AM05 predicts that CoPt (Pmma, orthorhombic) has a net magnetic moment μ of 1.2 μ_B/atom. In the lab, CoPt (tetragonal, P4/mmm) shows a saturation moment per atom of 1.18 μB. GGA-PBE predicts that the Ti_Nb defect (3-fold site) in ordered K0.5Li0.5NbO3 (P1, triclinic) (1/6 substitution) has a total spin moment per cell of 0.998 μB and a largest atomic spin magnetic moment of 0.146 μB.